{"compound": "rhombohedral As2In4NP", "space_group": "R3m, no. 160", "method": "PET-MAD-S 1.6 (machine-learned potential)", "elastic constant C44 [GPa]": 25.37, "Poisson's ratio (Hill average)": 0.319, "Vickers hardness (empirical estimate) [GPa]": 4.296, "longitudinal speed of sound in a polycrystal [km/s]": 4.373, "transverse speed of sound in a polycrystal [km/s]": 2.253, "elastic Debye temperature [K]": 259.6}
{"compound": "tetragonal ClF2V", "space_group": "P4/mmm, no. 123", "system": "ε_biax = +1.5% in the (110) plane", "method": "PBE", "net moment [μB/atom]": 0.5}
{"compound": "rhombohedral GaInMgO4", "space_group": "R3m, no. 160", "method": "PBEsol", "lowest optical phonon at the zone centre (negative if imaginary) [cm⁻¹]": 98.01, "mean electronic relative permittivity": 4.014, "long-wavelength refractive index (mean over directions)": 2.003, "birefringence (extraordinary less ordinary index)": -0.054}
{"compound": "cubic O3W", "space_group": "Pm-3m, no. 221", "system": "ε_biax = +1.5% in the (110) plane", "method": "PBEsol", "theoretical smallest direct gap [eV]": 1.479, "measured": "unstrained O3W (P21/c): smallest direct gap = 3.5 eV (direct optical gap, photoelectrochemical)"}
{"compound": "hexagonal MoS4Zr", "space_group": "P-6m2, no. 187", "system": "under uniaxial strain of +1.5% in the [11-20] direction", "method": "RPBE", "theoretical band gap [eV]": 0.0}
{"compound": "Hf3TiO8", "space_group": "P-4m2", "method": "HSE06", "theoretical band gap [eV]": 3.9}
{"compound": "orthorhombic CrN3TiZr", "space_group": "Imm2, no. 44", "system": "ε_biax = -2% in the (001) plane", "method": "PBE", "density of states within about 0.2 eV of the Fermi level [states/eV per atom]": 0.356, "spin polarisation near the Fermi level [%]": -11.43, "largest spin moment on one atom [μB]": 2.028, "energy relative to the unstrained cell [meV/atom]": 12.73, "mean in-plane stress, positive in tension [GPa]": -10.11}
{"compound": "tetragonal FeLa2O6V", "space_group": "P4/mmm, no. 123", "method": "PBEsol", "energy of formation [eV/atom]": -2.8}
{"compound": "triclinic SSeTe2Zn4", "space_group": "P1, no. 1", "method": "PBEsol", "hole mass (harmonic mean over directions) [m_e]": 0.210, "energy relative to the Amm2 order [meV/atom]": -2.063}
{"compound": "monoclinic MoO6W", "space_group": "P21, no. 4", "system": "under uniaxial strain of -0.75% in the [010] direction", "method": "PBEsol", "lattice constant a [Å]": 3.905, "lattice constant b [Å]": 7.427, "lattice constant c [Å]": 7.588, "density [g/cm³]": 5.671, "mean distance to the nearest neighbour [Å]": 1.770, "shortest distance from W to its first shell of neighbours [Å]": 1.766}
{"compound": "Fe2GaAs", "space_group": "P21", "method": "MACE-MPA-0 (machine-learned potential)", "energy of formation [eV/atom]": -0.1}
{"compound": "GeI4Sn", "system": "freestanding sheet, +1.5% equibiaxial in-plane strain", "method": "PBE", "mean distance to the nearest neighbour [Å]": 3.089, "height between the outermost atoms [Å]": 3.582, "shortest distance from Ge to its first shell of neighbours [Å]": 3.058, "longest distance from Ge to its first shell of neighbours [Å]": 3.071}
{"compound": "tetragonal Al4CoNi3", "space_group": "P4/mmm, no. 123", "system": "ε_biax = -1.5% in the (001) plane", "method": "PBEsol", "density of states within about 0.2 eV of the Fermi level [states/eV per atom]": 0.602, "energy relative to the unstrained cell [meV/atom]": 2.602, "mean in-plane stress, positive in tension [GPa]": -2.151}
{"compound": "rhombohedral HNSr2", "space_group": "R-3m, no. 166", "method": "PET-MAD-S 1.6 (machine-learned potential)", "volume [Å³/atom]": 20}
{"compound": "orthorhombic FeMnNi3Pd3", "space_group": "Amm2, no. 38", "method": "PBEsol", "net moment [μB/atom]": 1.2}
{"compound": "trigonal Cl3CuNa2", "space_group": "P-3m1, no. 164", "method": "optB88-vdW", "lowest optical phonon at the zone centre (negative if imaginary) [cm⁻¹]": 21.84}